Calculated properties

An Al substitutional on Hf in monoclinic HfO2 [P21/c] (net spin 1 μB at charge 0 and 0 μB at charge -1) was studied in HISS (remark: the same atoms are lower as another defect), where its generalized coordinate change ΔQ, charge states 0/-1 equals 3.60 amu^½ Å and its largest atomic displacement between the 0 and -1 charge states equals 0.26 angstrom.